Simulation summary

r2SCAN+rVV10 gives an O atom (bonded to C and Si, and to Mo of the surface; one of 2 alike) of intact adsorbed Si(OEt)4 on clean Mo(110) surface (coverage 0.89 per nm²) (remark: partly dissociated, with a bond stretched by over 18%) a bond length O-C of 1.43 Å, a bond length O-Si of 1.77 Å, a bond length O-Mo (to the surface) of 2.18 Å and a height above the adsorbate-free surface's top heavy atom of 2.3 Å.
r2SCAN+rVV10 gives an O atom (in C2F3O2; bonded to C) of reacted CF3COOH (split into C2F3O2 (on Si) and H (on O)) on dried a-SiO2 slab with a free OH coverage of 1.4 nm⁻² and strained Si exposed at the surface (coverage 0.69 per nm²) (remark: one small patch, and a learned potential made the glass; the surface is metastable, as it has a lower form; other products may be lower) a bond length O-C of 1.20 Å and a height above the adsorbate-free surface's top heavy atom of 0.4 Å.
r2SCAN+rVV10 gives an O atom (bonded to C and Ti; one of 4 alike) of gaseous tetraethoxotitanium (Ti(OEt)4) (isolated molecule) a bond length O-C of 1.40 Å and a bond length O-Ti of 1.80 Å.
RPBE at r2SCAN's lattice gives the O-P pair (O_i–P_Si) in 4H-CSi (4H polytype, charge +1, C1 symmetry) (remark: the defect has a further local mode, which wasn't calculated) a bond length O-C (at the defect) of 1.401 Å and a mean distance from P to 4 C neighbours (for the defect's P) of 1.805 Å.
r2SCAN+rVV10 gives an O atom (bonded to C, and to Ga of the surface) of intact adsorbed acetic acid on bare GaAs (110) substrate (coverage 0.74 per nm²) a bond length O-C of 1.24 Å, a bond length O-Ga (to the surface) of 2.04 Å and a height above the adsorbate-free surface's top heavy atom of 1.0 Å.
r2SCAN+rVV10 gives an O atom (in C2H3O2; bonded to C, and to 2 Hf of the surface) of reacted acetic acid (split into C2H3O2 (on Hf) and H (on N)) on HfO2(001) (monoclinic, aminated, 3.8 bridging NH2 + 3.8 bridging OH per nm²) (coverage 0.95 per nm²) (remark: the surface is metastable, as it has a lower form; other products may be lower) a bond length O-C of 1.33 Å, a shortest bond length O-Hf (to the surface) of 2.24 Å, a longest bond length O-Hf (to the surface) of 2.27 Å and a height above the adsorbate-free surface's top heavy atom of 0.0 Å.
r2SCAN+rVV10 gives an O atom (bonded to C, and to Si of the surface) of intact adsorbed hexafluoroacetylacetone (enol) on pristine p(2×2)-reconstructed Si(100) with buckled dimers (coverage 0.85 per nm²) a bond length O-C of 1.35 Å, a bond length O-Si (to the surface) of 1.70 Å and a height above the adsorbate-free surface's top heavy atom of 1.3 Å.
r2SCAN+rVV10 predicts that an O atom (in CO; bonded to C) of reacted W(CO)6 (split into C5O5W (on Ru) and CO (on Ru)) on clean Ru(0001) surface (coverage 0.99 per nm²) (remark: other products may be lower) has a bond length O-C of 1.18 Å and a height above the adsorbate-free surface's top heavy atom of 2.7 Å.
r2SCAN+rVV10 gives an O atom (in C8H10O2Ru; bonded to C, and to W of the surface) of reacted tricarbonyl(2,3-dimethylbutadiene)ruthenium (split into C8H10O2Ru (on W) and CO (on W)) on clean W(110) surface (coverage 0.88 per nm²) (remark: other products may be lower) a bond length O-C of 1.31 Å, a bond length O-W (to the surface) of 2.09 Å and a height above the adsorbate-free surface's top heavy atom of 2.1 Å.
r2SCAN+rVV10 gives an O atom (bonded to C and Si; one of 3 alike) of intact adsorbed Si(OEt)4 on bare (0001) surface of α-Al2O3 (coverage 0.73 per nm²) a bond length O-C of 1.44 Å, a bond length O-Si of 1.61 Å and a height above the adsorbate-free surface's top heavy atom of 3.0 Å.
r2SCAN+rVV10 predicts that an O atom (in C5HF6O2, which has no bond to the surface; bonded to C; accepting an H bond from N; one of 2 alike) of reacted hexafluoroacetylacetone (enol) (split into C5HF6O2 (with no bond to the surface) and H (on N)) on amorphous Si3N4 with NH2 and NH surface densities of 4.3 and 4.3 nm⁻², respectively (coverage 0.86 per nm²) (remark: one small patch, and a learned potential made the glass; the surface is metastable, as it has a lower form; other products may be lower) has a bond length O-C of 1.24 Å, a hydrogen-bond length from H to its acceptor (accepted from N) of 2.17 Å and a height above the adsorbate-free surface's top heavy atom of 0.4 Å.
r2SCAN+rVV10 gives an O atom (in C4O4W; bonded to C; one of 3 alike) of reacted W(CO)6 (split into C4O4W (on Rh) and 2 × CO (on Rh)) on clean Rh(111) surface (coverage 1.01 per nm²) (remark: other products may be lower) a bond length O-C of 1.14 Å and a height above the adsorbate-free surface's top heavy atom of 4.4 Å.
r2SCAN+rVV10 predicts that an O atom (bonded to C and Al, and to Ga of the surface) of intact adsorbed AlMe2(OiPr) on amorphous InGaZnO4 surface with OH at an areal density of 6.9 nm⁻² (coverage 0.86 per nm²) (remark: one small patch, and a learned potential made the glass; the surface is metastable, as it has a lower form; a bond of the surface opens) has a bond length O-C of 1.45 Å, a bond length O-Al of 1.85 Å, a bond length O-Ga (to the surface) of 1.89 Å and a height above the adsorbate-free surface's top heavy atom of 0.6 Å.
r2SCAN+rVV10 gives an O atom (bonded to C and Hf; one of 2 alike) of intact adsorbed Hf(OMe)4 on clean Cu(111) surface (coverage 1.14 per nm²) a bond length O-C of 1.41 Å, a bond length O-Hf of 1.94 Å and a height above the adsorbate-free surface's top heavy atom of 4.1 Å.
r2SCAN+rVV10 gives an O atom (bonded to C and Al; one of 3 alike) of gaseous triisopropoxoaluminium (Al(OiPr)3) (isolated molecule) a bond length O-C of 1.42 Å and a bond length O-Al of 1.69 Å.
r2SCAN+rVV10 predicts that an O atom (bonded to C and P; one of 3 alike) of gaseous triethoxyphosphine (P(OEt)3) (isolated molecule) has a bond length O-C of 1.44 Å and a bond length O-P of 1.65 Å.
r2SCAN+rVV10 predicts that an O atom (bonded to C, and to Ru of the surface; one of 2 alike) of intact adsorbed Co(CO)3(NO) on bare RuAl(110) (coverage 1.00 per nm²) (remark: at best metastable, as a reacted form is lower) has a bond length O-C of 1.23 Å, a bond length O-Ru (to the surface) of 2.23 Å and a height above the adsorbate-free surface's top heavy atom of 2.2 Å.
r2SCAN+rVV10 gives an O atom (in CHO2; bonded to C, and to Zn of the surface) of reacted HCOOH (split into CHO2 (on Zn) and H (on O)) on fluorinated wurtzite ZnO(10-10), with 11.9 F per nm² (coverage 0.75 per nm²) (remark: the surface is metastable, as it has a lower form; other products may be lower) a bond length O-C of 1.23 Å, a bond length O-Zn (to the surface) of 2.00 Å and a height above the adsorbate-free surface's top heavy atom of 0.3 Å.
r2SCAN+rVV10 predicts that an O atom (bonded to C) of gaseous butanal (isolated molecule) has a bond length O-C of 1.20 Å.
r2SCAN+rVV10 predicts that an O atom (in C5HF6O2, which has no bond to the surface; bonded to C; accepting an H bond from N; one of 2 alike) of reacted hexafluoroacetylacetone (enol) (split into C5HF6O2 (with no bond to the surface) and H (on N)) on AlN(0001) with 75% NH2 and 25% NH3 on the top-layer Al sites (coverage 1.00 per nm²) (remark: the slab has an unscreened polarization field; other products may be lower) has a bond length O-C of 1.23 Å, a hydrogen-bond length from H to its acceptor (accepted from N) of 2.12 Å and a height above the adsorbate-free surface's top heavy atom of 2.4 Å.
r2SCAN+rVV10 predicts that an O atom (bonded to C and Al, and to Ti of the surface) of intact adsorbed AlMe2(OiPr) on clean (001) face of TiSi2 in the C54 structure (coverage 0.64 per nm²) (remark: the thin slab distorts; the surface is metastable, as it has a lower form; a bond of the surface opens) has a bond length O-C of 1.45 Å, a bond length O-Al of 1.89 Å, a bond length O-Ti (to the surface) of 2.08 Å and a height above the adsorbate-free surface's top heavy atom of 1.9 Å.
r2SCAN+rVV10 predicts that an O atom (bonded to C; one of 4 alike) of intact adsorbed Mo(CO)6 on clean (010) face of orthorhombic NiSi (Pnma, shortest axis b) (coverage 0.89 per nm²) (remark: the thin slab distorts; the surface is metastable, as it has a lower form; at best metastable, as a reacted form is lower; a bond of the surface opens) has a bond length O-C of 1.14 Å and a height above the adsorbate-free surface's top heavy atom of 3.3 Å.
r2SCAN+rVV10 predicts that an O atom (bonded to C, and to 3 Co of the surface; accepting an H bond from O) of intact adsorbed acetylacetone (enol) on clean Co(0001) surface (coverage 1.19 per nm²) has a bond length O-C of 1.36 Å, a shortest bond length O-Co (to the surface) of 2.06 Å, a longest bond length O-Co (to the surface) of 2.23 Å, a hydrogen-bond length from H to its acceptor (accepted from O) of 2.04 Å and a height above the adsorbate-free surface's top heavy atom of 1.6 Å.
r2SCAN+rVV10 gives an O atom (in C2F3O2; bonded to C, and to 3 Mg of the surface) of the adsorbed product of the step OH* + CF3COOH → O2CCF3* + H2O on hydroxylated MgO(111) surface with 13.1 bridging OH groups per nm² (coverage 1.09 per nm²) (remark: the product may have lower forms) a bond length O-C of 1.28 Å, a shortest bond length O-Mg (to the surface) of 2.22 Å, a longest bond length O-Mg (to the surface) of 2.27 Å and a height above the adsorbate-free surface's top heavy atom of 0.3 Å.